crystal; space group; method; result
Ge2Si5C; Pmm2; LDA; density of states within about 0.2 eV of the Fermi energy 0.056 states/eV per atom
zirconium titanium silicide ZrTiSi2; Pmn21; r²SCAN; electrical resistivity at 300 K 22 μΩ·cm